## magnesium oxide (Fm-3m, cubic), N_O, charge +2, spin 1/2, about C2v symmetry, nucleus: Mg with 6 O at 2.04 to 2.29 Å, 3.06 Å from the atom with the most spin, mean of 2 alike
HSE06 results
remark: this charge is never the stable one; the isotropic part lacks core polarization
²⁵Mg Fermi contact term a_iso: -1.56 MHz
²⁵Mg axial hyperfine parameter b (A∥ = a + 2b): -0.32 MHz